1. amorphous InGaZnO4 with 6.9 OH per nm², reaction O-H* + O-WCl4* → (O)2WCl3* + HCl (later ligand exchange; following O-H* + WCl5 → O-WCl4* + HCl; the grafted W is bonded to one O and one OH of the surface), 1.16 nm² cell: rev-vdW-DF2//r2SCAN+rVV10 (remark: r2SCAN+rVV10 missed its lab check on barriers; may be largely strain; one patch of a glass that a learned potential made; other bonds change too; the initial surface has a lower form; the reference surface relaxed to a lower form; the saddle covers only part of the step; the starting fragment isn't quite the equation's) activation energy barrier (E$_{a}$) 0.56 eV
2. gallium nitride GaN, pair made of P at the N position and a N self-interstitial, q = +1, point group C1: r2SCAN meta-GGA mean P–N distance (defect P to 2 N neighbours) 1.763 Å, mean N–Ga distance (defect N to 3 Ga neighbours) 1.910 Å, total spin magnetic moment 0 μB
3. Ir(111) surface with a 1/4 ML (2×2) oxygen overlayer in fcc hollow sites, C atom (bonded to 3 H and Al) of intact adsorbed AlMeCl2, adsorption density 0.98 nm⁻²: PBEsol ΔSCF on r2SCAN+rVV10 geometries (remark: not checked against measurements; at best metastable, as a reacted form is lower) core-level C 1s binding-energy shift (relative to C bonded to 3 H and Al in gaseous AlMeCl2, after adding the adsorbate-free surface's work function) -1.86 eV
4. CuAl2 (I4/mcm), C16 structure, in tension along [100], other stresses relaxed: r2SCAN meta-GGA separation of the neighboring aluminum atoms pulled apart most under tensile loading to 8.8% strain 3.214 Å, separation of the neighboring aluminum atoms pulled apart most under tensile loading to 9.4% strain 3.243 Å, separation of the neighboring aluminum atoms pulled apart most under tensile loading to 10% strain 3.253 Å, separation of the neighboring aluminum atoms pulled apart most under tensile loading to 11.2% strain 3.284 Å, separation of the neighboring aluminum atoms pulled apart most under tensile loading to 11.9% strain 3.303 Å, separation of the neighboring aluminum atoms pulled apart most under tensile loading to 12.5% strain 3.331 Å
5. tetragonal molybdenum silicide MoSi$_{2}$ (No. 139), vacancy-assisted Mn migration, Mo-site substitutional–vacancy pair, vacancy also on the Mo site: r2SCAN meta-GGA (remark: not checked against measurements; an upper bound; a lower path may be missing; activation energies built on it missed their lab check) activation energy for migration within the (001) plane 6.26 eV, highest transition-state energy among the impurity hops, referenced to the ground-state impurity–vacancy complex 4.21 eV
6. cubic Y$_{2}$O$_{3}$, Mn at the Y position, Y site in a shell of 6 O, mean radius 2.28 Å, charge states +1 and 0 with net moments of 3 μB and 4 μB respectively: r2SCAN meta-GGA (remark: this method missed its lab check) donor level (+/0) above E$_{v}$ 1.80 eV, donor level (+/0) below E$_{c}$ 2.87 eV
7. clean AlSb(110) surface, reaction AsH2C(CH3)3(g) → AsHC(CH3)3* + H* (dissociative adsorption; AsHC(CH3)3 goes to the Al atom and H to the Sb atom) at two bonded surface atoms (bare Al and bare Sb), cell cross-section 1.61 nm² parallel to the surface: transition-state theory on r2SCAN+rVV10 (remark: this method missed its lab check on barriers) log10 of the rate constant in s⁻¹ from the adsorbed state at 400 °C 4.1, log10 of the rate constant in s⁻¹ from the adsorbed state at 550 °C 5.7, log10 of the rate constant in s⁻¹ from the adsorbed state at 700 °C 6.9
8. Cl_O-doped MgZnO$_{2}$ (Pmc2_1, 1.56% of O sites, 6.6×10^20 cm^-3), ordered alloy, periodic array of neutral dopants, site beside 2 Mg and 2 Zn, at the undoped r2SCAN lattice, site symmetry m, no spin-orbit coupling: r2SCAN meta-GGA (remark: the same calculation in HSE06 missed its lab check; another form is close in energy, and other methods may prefer it) theoretical band-gap change ΔE$_{g}$ for jellium electron doping of the pure host to the same carrier concentration -0.014 eV, absorption-edge upshift ΔE (undoped host + jellium, same electron concentration n) 0.747 eV, electron optical effective mass (undoped host, same electron concentration, jellium background) 0.438 m0, unscreened plasma frequency of the undoped host with the same number of electrons in a jellium background 1.44 eV
9. α-cristobalite SiO2(101) with 4.9 Si-CH3 per nm², etch step (*O)3Si(CH3) + HF(g) + NH3(g) → (*O)2SiF(CH3) + *OH + NH3(g) (HF breaking the Si-O back bond, with NH3 as the proton's relay), 1.63 nm² cell: transition-state theory on RPBE//r2SCAN+rVV10 (remark: r2SCAN+rVV10 missed its lab check on barriers; the saddle may be that of another motion) log10 of the rate constant in s⁻¹ for reaction from the adsorbed state at 25 °C -18.9, log10 of the rate constant in s⁻¹ for reaction from the adsorbed state at 250 °C -6.1, log10 of the rate constant in s⁻¹ for reaction from the adsorbed state at 600 °C 0.6
10. TiTaN2 (I41/amd), Ge on Ti's site, an ordered alloy: r2SCAN meta-GGA partial charge on germanium from Bader analysis 1.85 e, local magnetic moment on Ge 0 μB, trace of the relaxation volume tensor 2.5 Å^3, shortest germanium-nitrogen distance 2.05 Å
11. zinc-blende InP (F-43m), Ag on In's site, net spin 1 μB at charge -1 and 0 μB at charge -2: HSE06 hybrid DFT generalized coordinate change ΔQ, charge states -1/-2 2.30 amu^½ Å, largest shift in atomic position between the relaxed -1 and -2 charge states 0.08 Å
12. cubic molybdenum silicide Mo$_{3}$Si (No. 223), free-standing (100) slab, 0.92 nm thick,, 7 atomic layers thick, two Mo/Si-terminated surfaces, T = 300 K, current parallel to the more resistive in-plane <100> axis: PBEsol + non-self-consistent spin-orbit coupling on rescaled r2SCAN geometries (remark: not checked against measurements) ballistic electrical conductance per unit width with a rigid -0.2 eV shift of the Fermi level 6.84 G₀/nm, ballistic electrical conductance per unit width with a rigid -0.1 eV shift of the Fermi level 7.97 G₀/nm, ballistic electrical conductance per unit width with a rigid +0.1 eV shift of the Fermi level 8.51 G₀/nm, ballistic electrical conductance per unit width with a rigid +0.2 eV shift of the Fermi level 8.28 G₀/nm